FeRuP (P-62m, #189) | r²SCAN | magnetic moment 1.01 μ_B/atom
Mg2MnN2 (Ibam, #72) | r²SCAN+rVV10 | ΔHf -0.69 eV/atom
Mg2InSbN4 (Pmn21, #31) | r²SCAN | volume per atom 13.9 Å3/atom
La2SiO3S2 (I4/m) | r²SCAN | volume per atom 18.2 Å3/atom
C15 ScAl2 | r²SCAN | elastic shear modulus 80 GPa | Young's modulus 187 GPa
Ga5O6N (C2/m), interstitial H | a hydrogen-like model (on r²SCAN+rVV10's band mass) (remark: a hydrogen-like estimate) | HSE06 donor ionisation energy of interstitial hydrogen (level below EC) 0.03 eV | HSE06 trap depth of the deepest defect level, relative to the nearest band edge 0.03 eV
FePd13 (C2/m, #12), (31-1) face | r²SCAN | surface energy 1.65 J m-2
CoSiN2 (Pna21, #33) | r²SCAN+rVV10 | calculated band-gap energy 1.54 eV
InCl (Cmcm) | r²SCAN+rVV10 | elastic shear modulus 9 GPa | Young's modulus 23 GPa
Ba3ThS7 (Imm2, #44) | r²SCAN+rVV10 | volume per atom 28.2 Å3/atom
strontium lanthanum gallate (Cmcm, #63) | HSEsol | magnetic moment 0.00 μ_B/atom
ZnBeTe2 (Pmn21, #31), (100) face | r²SCAN | VBM depth below vacuum 5.55 eV